Computed values

formula, symmetry, case, functional, remark, result
Al7P2AsSb4, R3m, "substitutional lead impurity at the aluminum site (site 3 of 7), 1-in-28 replacement", HSE06, doubtful, calculated widest band gap in the vicinity of the Fermi level 0.208 eV; M_tot per cell 0.500 Bohr magnetons; maximum spin magnetic moment on a single atom 0.109 Bohr magnetons
Ac2ZnMnO6 (actinium zinc manganese oxide), C2/m, "neutral fluorine interstitial, supercell size: 30 atoms", B3LYP, doubtful, calculated widest band gap in the vicinity of the Fermi level 2.200 eV